First-principles data

| Crystal | Space group | System | experiment | Theory | Remark | Result |
|---|---|---|---|---|---|---|
| IrTeSe | No. 62 | - | - | r²SCAN+rVV10 | - | crystal density 9.89 g/cm^3; energy relative to competing phases 25 meV/atom; E_coh 4.63 eV/atom |
| MoTl2S4 | No. 62 | - | - | r²SCAN+rVV10 | - | volume per atom 27.1 Å^3/atom |
| ScAsSe2S | Pnma | - | - | r²SCAN+rVV10 | - | calculated energy gap 0.87 eV |
| Rh2YSi2 | No. 139 | - | - | r²SCAN | - | shear modulus μ 96 GPa; tensile modulus 242 GPa |
| ordered FeSe1.5S0.5 | No. 4 | - | - | r²SCAN+rVV10 | - | calculated energy gap 0.47 eV |
| B6N | R-3m | - | - | r²SCAN | - | crystal density 2.52 g/cm^3; energy relative to competing phases 25 meV/atom; E_coh 6.33 eV/atom |
| Hf3OS5 | No. 11 | carriers: electrons | - | HSE06 with spin-orbit coupling where it matters, over all directions | - | effective mass of electrons 0.78 m₀ |
| Pt2CdCuO6 | No. 65 | temperature: 300 | - | r²SCAN+rVV10 | - | four-phonon contribution to the total scattering rate of heat-carrying phonons at 300 K (BTE, r2SCAN) 6.5 %; Λ50 at 300 K (phonon BTE, r2SCAN) 133.3 nm |
| Li2ZnAl2C5N10 | No. 21 | - | - | B3LYP | without LO-TO splitting | highest phonon wavenumber at q = 0 (without LO–TO splitting) 2313 cm^-1 |
| InS | Pnnm | - | - | HSE06 with spin-orbit coupling where it matters, at 300 K | - | HSE06 hole DOS mass 1.97 m₀ |
| ScAsS | No. 156 | - | - | linear response in LDA | - | maximum Stoner factor 0.43 |
| Ag3Rb11O5 | No. 12 | - | - | r²SCAN+rVV10 | - | shear modulus μ 11 GPa; tensile modulus 30 GPa |
| TiHfN2 | No. 166 | - | - | r²SCAN with the coupling to phonons | - | linear specific heat coefficient at the r2SCAN level 6.57 mJ/(mol K²) |
| BaSiBr | No. 82 | - | - | r²SCAN | - | incompressibility 9 GPa |
| GeSiH3 | C2/m | - | - | r²SCAN+rVV10 | - | volume per atom 14.5 Å^3/atom |
| Pd5BaSb4 | No. 82 | - | - | GGA-PBEsol | - | magnetic moment 0.00 μB per atom |
| ordered In1.25Ga0.75Te5 | No. 82 | - | - | r²SCAN+rVV10 | - | magnetic moment 0.00 μB per atom |
| CoFe3Si4 | No. 143 | - | - | GGA-PBEsol | the magnetic order is undecided | maximum local moment m_max 0.56 μB; saturation magnetization 0.14 T; absolute spin polarisation at the Fermi level 17 %; ferromagnetic stabilization energy relative to the lowest competing magnetic order 1 meV per magnetic atom |
| Bi2Y2O7 | No. 4 | - | - | strained cells' levels (r²SCAN, without spin-orbit coupling) | - | valence-band deformation potential 1.8 eV |
| CuO | No. 221 | temperature: 300 | CuO (C2/c): thermal conductivity = 13.5 W/(m K) (298 K), thermal conductivity = 17.7 W/(m K) (ceramic, 310.9 K) | Boltzmann equation in PET-OMat, on a structure that the potential relaxed and DFT didn't | - | MLIP-BTE fraction of phonon thermal conductivity arising from intermode tunneling at 300 K 6.79 %; fraction of the scattering of heat-carrying phonons arising from four-phonon (4ph) processes at 300 K in a Boltzmann transport calculation with a machine learning interatomic potential (MLIP) 13.2 %; cutoff MFP giving half of the total lattice thermal conductivity at 300 K by the BTE with a machine-learned force field 8.1 nm; aa component of the lattice thermal conductivity tensor at 300 K (phonon Boltzmann equation, ML interatomic potential) 6.05 W/m-K; lattice contribution to the thermal conductivity along b at 300 K (Boltzmann transport, ML interatomic potential) 6.05 W/m-K; c-axis lattice thermal conductivity at 300 K from the Boltzmann transport equation with a machine-learned potential 6.05 W/m-K |
| HoSc2Mn9 | R-3m | - | - | r²SCAN | - | crystal density 6.07 g/cm^3; energy relative to competing phases 37 meV/atom; electronic density of states at the Fermi level N(EF) 0.65 per eV per atom |
| MoKO3 | No. 221 | - | - | r²SCAN, from the optical spectrum | - | Drude plasma frequency 5.08 eV |
| NbKSe2 | No. 8 | - | - | G0W0 from r²SCAN, with spin-orbit coupling where it matters, averaged at 300 K, over all directions | - | G0W0 avg. electron mass m* 2.90 m₀ |
| Mo9In2Na2Se11 | No. 15 | temperature: 300, mass of: In, mass: 204.4 | - | Boltzmann equation in r²SCAN, with In's mass set to 204.4 | - | mean phonon Γ/ω at 300 K (r2SCAN BTE, atomic mass of one species altered) 3.40 %; relative coherence contribution to the lattice thermal conductivity at 300 K (BTE, r2SCAN, one element's mass changed) 48.46 %; Γ_4ph/Γ_total of heat-carrying phonons at 300 K (r2SCAN, BTE, mass of one element changed) 23.9 %; mean free path Λ50 at which the normalized cumulative κ_lat reaches 0.5 (r²SCAN BTE, one element's mass modified, T = 300 K) 6.9 nm |
| CrFe2MnO6 | No. 1 | - | - | r²SCAN+U | - | formation energy from the elements -1.93 eV/atom |
| Zn3P2O8 | No. 15 | temperature: 300 | - | Boltzmann equation in PET-MAD, on a structure that the potential relaxed and DFT didn't | - | mean LTC at 300 K (phonon Boltzmann equation, machine-learned force field) 1.84 W/m-K; lattice thermal conductivity (LTC) along the highest-LTC direction, MLFF-based BTE, 300 K 2.13 W/m-K; phonon thermal conductivity κph in the direction where it is lowest, from the Boltzmann equation with an ML potential at 300 K 1.31 W/m-K; ratio of maximum to minimum directional lattice thermal conductivity at 300 K from the Boltzmann transport equation with a machine learning interatomic potential 1.62; isotropic average of κl at 300 K in the absence of isotopic disorder (MLFF-based Boltzmann transport calculation) 1.85 W/m-K; mean relative phonon linewidth at 300 K (BTE, machine-learning potential) 3.59 % |
| Bi4As2Se3 | No. 164 | - | - | r²SCAN+rVV10 | - | shear modulus μ 28 GPa; tensile modulus 69 GPa |
| LaSrSe2 | No. 123 | spin-orbit: if heavy | - | r²SCAN | - | phonon-limited resistivity at 300 K along the most conductive direction (r2SCAN, with any spin-orbit correction) 20.49 uOhm cm; ratio of worst-direction to best-direction resistivity in r2SCAN, after any SOC correction 1.06; electrical resistivity due to phonon scattering at 77 K in the Ziman approximation, using r2SCAN with any correction for spin-orbit interaction 4.03 uOhm cm; (1/ρ)(dρ/dT) of the phonon-limited resistivity at 300 K in r2SCAN with any SOC correction 0.349 % per K; r2SCAN Drude scattering time τ of electrons at 300 K, including any SOC correction 14.2 fs; ωp (r2SCAN + SOC correction, if any) 4.02 eV |
| PbVO3 | Pnma | - | - | r²SCAN+U | - | formation energy from the elements -2.06 eV/atom |
| Be2LaB3O8 | No. 1 | - | - | r²SCAN, static, by perturbation theory | - | largest static nonlinear optical coefficient d for parallel polarisations 3.62 pm/V; static powder d_eff 2.02 pm/V |
| ordered Cd0.5Zn0.5I2 | No. 218 | (1 1 1)-oriented surface | - | r²SCAN | - | E_surf 0.10 J/m² |
| NiCoFe2 | No. 123 | (1 0 2)-oriented surface | - | r²SCAN | - | E_surf 2.18 J/m² |